First-principles data

| crystal | space group | functional | intraband plasma frequency [eV] | Fermi velocity vF (rms) [×10⁵ m/s] | ρλ [×10⁻¹⁶ Ω m²] | minimum plasma frequency [eV] | maximum Drude plasma frequency [eV] | resistivity scaling figure of merit ρλ for the best axis [×10⁻¹⁶ Ω m²] |
|---|---|---|---|---|---|---|---|---|
| Ba2Pd12Sn7 | P-3 | r2SCAN meta-GGA | 2.88 | 3.62 | 23.3 | 2.58 | 3.40 | 17.6 |